First-principles data

compound & case & theory & N 2p share of the extra electron's orbital in the rearranged anion [%] & Rh 4d share of the extra electron's orbital in the rearranged anion [%] & C 2p share of the extra electron's orbital in the rearranged anion [%] & Rh 5s share of the extra electron's orbital in the rearranged anion [%] & C 2s share of the extra electron's orbital in the rearranged anion [%] & root-mean-square radius of the extra electron's orbital in the rearranged anion [Å] \\
\hline
gaseous RhCp(CO)(NCMe) & name: (acetonitrile)(carbonyl)(cyclopentadienyl)rhodium & ωB97M-V//ωB97X-D3(BJ) & 34 & 28 & 24 & 7 & 4 & 2.1 \\